Computed values

| Compound | Symmetry | experimental value | Functional | Result |
|---|---|---|---|---|
| Al3RhO6 | Cm | - | r²SCAN+rVV10 | formation energy per atom -2.70 eV/atom |
| rocksalt CsCl | Fm-3m | CsCl (CsCl type, Pm-3m): band gap 8.3 eV (mostly low-temperature values) | hybrid DFT (HSE06) | calculated band gap E_g 6.25 eV |